We ran HSE on FeAuO3 (C2/m) and found that its computed least direct gap is 1.98 eV and its computed band gap with spin-orbit coupling is 1.99 eV.
When La2Rh5Zn2Sn (P4/mbm) is calculated with r²SCAN, the states at Fermi level with spin-orbit coupling is 0.44 per eV per atom.
When BaNi (Cmcm) is calculated with r²SCAN, the mean Bader basin volume (Ba) is 38.4 Å³ and the mean Bader basin volume (Ni) is 28.5 Å³.
We ran r²SCAN on CaAu2Al2 (P4/nmm) and found that its unscreened plasma energy of free electrons is 5.28 eV, its least unscreened plasma energy over polarisations is 3.10 eV, its lowest plasmon is 8.54 eV, its plasmonic quality −ε1/ε2 at 633 nm is 0.99, its sunlight absorbed by an opaque piece is 27 % and its daylight through a 10 nm film is 31 %.
When Rb2SnTe5 (I4/mcm) is calculated with r2SCAN+rVV10, the volume is 36.5 Å³ per atom.
When La2Pd3Ga4Sn (P-4m2) is calculated with r²SCAN, the absorption of a small sphere in water (400 to 700 nm) is 19 μm²/μm³ and the absorption of a small sphere in water (700 to 1350 nm) is 6.3 μm²/μm³.
We ran r2SCAN+U on Mg3FeSi2O8 (P21/c) and found that its electron density of states mass is 9.1 m_e, its effective density of conduction states at 300 K is 6.9e+20 per cm³, its distance to the next conduction band of its spin is 0.00 eV, its distance to the conduction bottom of the other spin is 0.10 eV, its hole density of states mass is 20 m_e and its effective density of valence states at 300 K is 2.2e+21 per cm³.
When BaTm2CoO5 (Pnma) is calculated with r2SCAN+U, the electrons per atom (filled shells, O 2p) is 5.1 and the band centre from the valence band top (filled shells, O 2p) is -2.54 eV.
When SrCaMgAg (F-43m) is calculated with r²SCAN, the colour CIELAB (L*) is 75, the colour CIELAB (a*) is 5, the colour CIELAB (b*) is -5 and the colour CIELAB (C*) is 7.
We ran r²SCAN on BaCaMgAu2 (I-4m2) and found that its absorption of a small sphere in water (400 to 700 nm) is 46 μm²/μm³ and its absorption of a small sphere in water (700 to 1350 nm) is 6.2 μm²/μm³.
When ordered MgTe0.25Se0.75 (R3m) is calculated with r2SCAN+rVV10, the shear modulus is 16.0 GPa, the Young's modulus is 43.1 GPa, the Poisson ratio is 0.35, the density is 3.45 g/cm³, the hydrostatic bulk modulus is 46.9 GPa and the universal anisotropy index is 1.2.
When SrPt3Au2 (P6/mmm) is calculated with r²SCAN, the formation energy is -0.56 eV per atom.
When Rb3Ac2BiSe6 (C2/m) is calculated with r2SCAN+rVV10, the hole mass (along b) is 2.1 m_e, the hole mass (at 2° from a) is 2.1 m_e and the hole mass (at 2° from the normal to the ab plane) is 19 m_e.
When Sr3PtZn2 (Pnma) is calculated with r²SCAN, the formation energy is -0.48 eV per atom.
We ran HSE on Cs3RbMn2Cl9 (P-3m1) and found that its computed gap of one spin is 5.39 eV.
When Sr3In2Sn4 (C2/m) is calculated with r²SCAN, the states at the Fermi level per eV per atom of its element (Sr 4d) is 0.099, the states at the Fermi level per eV per atom of its element (In 5s) is 0.059, the states at the Fermi level per eV per atom of its element (In 5p) is 0.067, the states at the Fermi level per eV per atom of its element (Sn 5s) is 0.021 and the states at the Fermi level per eV per atom of its element (Sn 5p) is 0.13.
When Ba6Y2PtRu3O18 (P3m1) is calculated with r²SCAN, the gap slope with pressure is 8.9 meV/GPa, the computed gap slope with log volume is -1.11 eV, the log moment slope with log volume is 0.14 and the hydrostatic bulk modulus is 125 GPa.
We ran r2SCAN+U+rVV10 on Tl2Cu3(AsF6)F6 (R-3m) and found that its electrons per atom (filled shells, Tl 6s) is 1.9, its band centre from the Fermi level (filled shells, Tl 6s) is -5.14 eV, its electrons per atom (filled shells, Tl 6p) is 0.4, its band centre from the Fermi level (filled shells, Tl 6p) is -5.91 eV, its electrons per atom (filled shells, Cu 3d) is 9.3 and its band centre from the Fermi level (filled shells, Cu 3d) is -3.98 eV.
When ordered Ta0.5Nb0.5ON (C2/m) is calculated with r²SCAN, the shear modulus is 75.8 GPa, the Young's modulus is 204 GPa, the Poisson ratio is 0.35, the density is 6.84 g/cm³, the hydrostatic bulk modulus is 220 GPa and the universal anisotropy index is 0.97.
When Mg4NiGa3 (Pmm2) is calculated with r²SCAN, the permittivity at 633 nm (ε1) is -9.1 and the permittivity at 633 nm (ε2) is 26.
When Sr5AgAu2 (I4/mcm) is calculated with r²SCAN, the electrons per atom (filled shells, Ag 4d) is 9.9, the band centre from the Fermi level (filled shells, Ag 4d) is -4.68 eV, the electrons per atom (filled shells, Au 5d) is 9.9 and the band centre from the Fermi level (filled shells, Au 5d) is -4.81 eV.
When Fr2(O2)F6 (P1) is calculated with HSE, the computed least direct gap is 2.90 eV, the computed band gap with spin-orbit coupling is 2.89 eV and the computed least direct gap with spin-orbit coupling is 2.89 eV.
We ran r2SCAN+U on FeGeF4 (Pmn21) and found that its distance to the next valence band of its spin is 0.77 eV.
We ran r²SCAN on Er4NiGa12 (Im-3m) and found that its nearest neighbours (Ni–Ga) is 2.43 Å, its nearest neighbours (Ga–Ga) is 2.77 Å and its nearest neighbours (Er–Ga) is 2.99 Å.